formula; symmetry; theory; remark; relative energy vs. the Pnc2 polymorph [meV atom⁻¹]
VOF3; P-421m; LDA+U; doubtful: it includes the strain energy of another functional's geometry; -86.86